DFT results

crystal	symmetry	system	method	remark	result
α-cristobalite GeO₂	#92	(101) facet, 4.1 Å thick film	MACE-MPA-0 (machine-learned potential)	-	surface energy per unit area 0.34 J m⁻²
CrNb₄Si₃	#140	(101) facet, 10.9 Å thick film	WC	-	electron work function 4.15 eV
ordered WS₁.₅Te₀.₅	-	point defect Se_{S} (site 2 of 3) in a sheet, 8.33% Se-doped	r²SCAN+rVV10	doubtful	VBM depth below vacuum 6.03 eV
LaCoAl	P21/c	(100) surface, 9.4 Å film	r²SCAN+rVV10	-	density of states within about 0.2 eV of the Fermi energy 0.773 states/eV per atom
BaCaO₆ScTa	#216	-	PBEsol	-	electron band mass 0.54 m_0
γ-CMo	#187	point defect Au_{Mo}, sublattice concentration 1/18	PBEsol	-	density of states within about 0.4 eV of the Fermi energy 0.289 states/eV per atom
AgAuF₆	#149	point defect V_{F}⁰, 24-atom host supercell	PBEsol	-	total spin magnetic moment of the cell 1 μB; largest local spin magnetic moment μ_spin 0.366 μB
ordered Mg₀.₈Zn₀.₂Ag	-	(110)-oriented slab, slab thickness of about 9 Å	optB88-vdW	-	electron work function 3.89 eV
NiRh₂	#164	-	PBEsol	-	isotropic aggregate V_S 3.527 km/s; θ_D from elastic constants 501.8 K
ScGaAl2N4	Pm	-	optB88-vdW	-	enthalpy of formation -1.47 eV/atom
Hg4SSe2Te	Pmm2	Ag substituting for Hg (next to 2 Se and 2 Te), 1 in 16	r²SCAN	-	lattice parameter a 4.354 Å; cell parameter along the b axis 8.778 Å; lattice constant c 6.211 Å; mean distance between the dopant and its 4 nearest neighbours 2.669 Å; relative change in volume per atom -0.965 %
ordered In₀.₄Al₀.₆N	#5	(100) facet, 10.9 Å thick film	HISS	-	VBM depth below vacuum 4.73 eV
O₃Pt₂S₅Ti₂	#8	-	HSEsol	-	computed band gap 0.00 eV
In3Ga2Al3As8	Cm	-	mBEEF	-	computed widest DOS gap near the Fermi level E_F 0.877 eV; computed E_gap (HOMO-LUMO) 0.877 eV
AgAl₃Cu₃	#160	(112̄0) facet, 5.5 Å thick film	r²SCAN	doubtful: the cells may differ in a second way, such as a distortion that only some of them made, so their differences needn't come from the stated change	surface energy per unit area 1.15 J m⁻²
Ru₃ScSn₂	#164	-	r²SCAN	doubtful	density of states within about 0.4 eV of the Fermi energy 0.468 states/eV per atom